Computed values

ZrRb₂CsCl₈ (P2/m)
functional: r2SCAN+rVV10
nearest-neighbour bond length d(Zr–Cl): 2.47 Å
nearest-neighbour spacing d(Cl–Cl): 2.66 Å
nearest-neighbour bond length d(Rb–Cl): 3.16 Å
nearest-neighbour bond length d(Cs–Cl): 3.69 Å

YCsP₂Se₄S₃ (C2)
functional: DFT (r2SCAN)
non-SOC r2SCAN band gap: 1.88 eV

SnGa₃Au₄Ca₂ (P4̄m2)
functional: DFT (r2SCAN)
Sn 5s PDOS per atom integrated over occupied states: 1.5
barycentre of the filled part of the Sn 5s band referenced to the Fermi energy: -7.61 eV
Sn 5p PDOS per atom integrated over occupied states: 3.0
barycentre of the filled part of the Sn 5p band referenced to the Fermi energy: -3.47 eV

C₃H₉SBr (P2₁/m)
functional: r2SCAN+rVV10
C11: 22.6 GPa
C12: 9.4 GPa
C13: 6.6 GPa
C22: 23.3 GPa
C23: 12.2 GPa
C33: 18.2 GPa

Sc2PdZn6 (C2/m)
functional: DFT (r2SCAN)
imaginary part of the interband dielectric function at 0.5 eV: 86
imaginary part of the interband dielectric function at 0.75 eV: 72
imaginary part of the interband dielectric function at 1 eV: 47
imaginary part of the interband dielectric function at 1.25 eV: 33
imaginary part of the interband dielectric function at 1.5 eV: 23
imaginary part of the interband dielectric function at 2 eV: 15

BaCaAg (Pmm2)
functional: DFT (r2SCAN)
ω_p: 2.50 eV
√⟨v_F²⟩: 3.67 ×10⁵ m/s
interconnect figure of merit ρλ: 31.4 ×10⁻¹⁶ Ω m²
smallest principal plasma frequency: 2.33 eV
Drude plasma energy (maximum over directions): 2.67 eV
ρ × λ (best axis): 28.6 ×10⁻¹⁶ Ω m²

Ti3VFe8 (R3m)
functional: DFT (r2SCAN)
K_0: 143 GPa

ReFrO₄ (I4₁/a)
functional: hybrid DFT (HSE06)
computed band gap E_g: 5.96 eV